Computed values

formula; system; functional; avg. d(Cu–N_amine) [angstrom]; mean Cu–O(hydroxido) bond length [angstrom]; d_avg(Cu–OH₂) [angstrom]; number of H-bonds donated by the solute to the outer waters; H-bond count with outer waters (solute as acceptor)
aqueous [Cu(C2H8N2)(OH)(H2O)]⁺; "square planar, doublet, ligand bound by 2 amine N; ligand, in any protonation state: ethylenediamine"; B3LYP-D4/C-PCM with 12 explicit outer waters; 2.039; 1.962; 2.076; 5; 3